Calculated properties

Crystal & Space group & Case & Functional & Largest screened d-shell local moment in the paramagnetic phase [μB] & Largest instantaneous d-shell magnetic moment [μB] & Quasiparticle mass enhancement factor m*/m$_b$ \\
\hline
Y$_3$RuSn$_3$Ge$_2$ & No. 189 & +1.5% uniaxial strain along [1-100] & PBEsol+DMFT & 0.071 & 1.434 & 1.028 \\